Simulation summary

crystal & symmetry & case & method & distance from the Pd atom to its nearest neighbour, C (charge -1) [Å] & displacement of the Pd atom from the lattice site (charge -1) [Å] & distance from the Pd atom to its nearest neighbour, C (charge -2) [Å] & displacement of the Pd atom from the lattice site (charge -2) [Å] \\
\hline
C & Fd-3m & Pd on C's site & DD-RSH-CAM & 1.86 & 0.00 & 1.86 & 0.13 \\